Formula  Space group  Case  Functional  Computed band gap [eV]  measured
CaO  -  +1.6% uniaxial deformation along [111], cell otherwise fixed  GW (G0W0 from PBE)  5.9  unstrained CaO (Fm-3m): band gap = 6.9 eV (direct, optical)
TaTiWC3  I4mm  -  MS2  0.0  -